First-principles data

At the PBEsol+SOC level, Ag3 As1 Se4 [P-43m] (-2.4% biaxial strain in the (111) plane, other dimensions held) (remark: doubtful) shows an average DOS within approximately ±0.2 eV of the Fermi level of 0.396 states/eV per atom.

At the PBEsol level, ordered Hf1.5Ti0.5CN [P4/mmm] shows an average DOS within approximately ±0.2 eV of the Fermi level of 0.256 states/eV per atom, a polycrystalline shear modulus in the Voigt-Reuss-Hill approximation of 195.9 GPa, a Young's modulus (Voigt–Reuss–Hill average) of 472.1 GPa, a C11 of 527.9 GPa, a C12 of 172.2 GPa and a C13 of 112.0 GPa.

According to HSE06, Ni5 Sb1 Te2 [I4/mmm] (at 2 GPa) has an average DOS within approximately ±0.2 eV of the Fermi level of 0.388 states/eV per atom.

According to HSEsol+SOC, As1 Te2 [P-3m1] has an average DOS within approximately ±0.2 eV of the Fermi level of 0.556 states/eV per atom and an avg. Fermi velocity vF of 9.641 10⁵ m/s.

At the MS1 level, ε1-tricopper germanide [Pmmn] (+3% biaxial strain in the (010) plane, other dimensions held) shows an average DOS within approximately ±0.2 eV of the Fermi level of 0.287 states/eV per atom.

According to r²SCAN, ZrZn2Si [P4/mmm] (on the lattice of TiZn2Si) has an average DOS within approximately ±0.2 eV of the Fermi level of 0.204 states/eV per atom, an avg. Fermi velocity vF of 9.480 10⁵ m/s, a direction-averaged ωp of 6.168 eV, a free-carrier plasma energy in the ab plane of 6.565 eV, an intraband plasma energy for polarisation parallel to the c axis of 5.284 eV and a directionally averaged resistivity–mean free path product of 13.80 10⁻¹⁶ Ω m².

According to HSE06, As1 Mo1 P3 Ta3 [Amm2] has an average DOS within approximately ±0.2 eV of the Fermi level of 0.321 states/eV per atom.

At the BEEF-vdW level, In1 Pt2 Zn1 [Pmm2] shows an average DOS within approximately ±0.2 eV of the Fermi level of 0.286 states/eV per atom and an avg. Fermi velocity vF of 10.46 10⁵ m/s.

At the r2SCAN+SOC level, C5 Si2 Ti1 V2 [P3m1] shows an average DOS within approximately ±0.2 eV of the Fermi level of 0.447 states/eV per atom.

According to PBEsol, Cu1 Pt2 W1 [P4/mmm] (+0.75% biaxial strain in the (100) plane) has an average DOS within approximately ±0.2 eV of the Fermi level of 0.467 states/eV per atom, an avg. Fermi velocity vF of 5.504 10⁵ m/s, an E_strain of 2.272 meV per atom and an average in-plane stress (σxx + σyy)/2 (tensile > 0) of 3.402 GPa.

At the PBEsol+SOC level, Al2 Fe7 [P-3m1] shows an average DOS within approximately ±0.2 eV of the Fermi level of 0.799 states/eV per atom, a highest spin magnetic moment among all atomic sites of 2.381 μ_B and a max. abs. orbital moment on a single atom of 0.073 μ_B.

At the PBEsol level, BaPtAuGe2 [I-4m2] shows an average DOS within approximately ±0.2 eV of the Fermi level of 0.588 states/eV per atom.

According to HSE12s, Au2SnSb [R-3m] (+0.75% biaxial strain in the (11-20) plane) has an average DOS within approximately ±0.2 eV of the Fermi level of 0.391 states/eV per atom, an avg. Fermi velocity vF of 11.04 10⁵ m/s, an E_strain of 0.542 meV per atom and an average in-plane stress (σxx + σyy)/2 (tensile > 0) of 0.440 GPa.

At the HSE06+D3(BJ) level, Ti3S2Se4 [P-3m1] shows an average DOS within approximately ±0.2 eV of the Fermi level of 0.158 states/eV per atom, a polycrystalline shear modulus in the Voigt-Reuss-Hill approximation of 37.80 GPa, a Young's modulus (Voigt–Reuss–Hill average) of 89.69 GPa, a C11 of 143.2 GPa, a C12 of 28.48 GPa and a C13 of 13.50 GPa.

According to r²SCAN, As1 Nb3 [Pm-3n] (remark: doubtful) has an average DOS within approximately ±0.2 eV of the Fermi level of 0.504 states/eV per atom.

According to HSE06, Co2 Si3 [P-3m1] has an average DOS within approximately ±0.2 eV of the Fermi level of 0.217 states/eV per atom.